DFT results

When monoclinic Al2Ga2TiO8 (#12) is calculated with r²SCAN, the atomic volume is 10.8 A^3/atom.

When hexagonal MgAl5 (#189) is calculated with PET-OMat-S (machine-learned potential), the atomic volume is 17.5 A^3/atom.

When trigonal HfTiVN3 (#156) (+0.8% biaxial strain in the (0001) plane) is calculated with PET-OMat-S (machine-learned potential), the atomic volume is 10.2 A^3/atom.

We ran HSE on rhombohedral BaCu2Si (#166) and found that its atomic volume is 21.7 A^3/atom.